Computed values

formula; space group; case; functional; Eg (G0W0/HSE06) [eV]; smallest direct QP gap between same-spin bands from one-shot GW on HSE06 [eV]; energy separation between spin-up and spin-down conduction band minima from one-shot GW on HSE06 [eV]; VBM spin splitting (G0W0, HSE06 starting point) [eV]
monoclinic AgCoF3; P21/m; start: HSE06; G0W0 from HSE06; 4.43; 4.43; 0.00; 0.00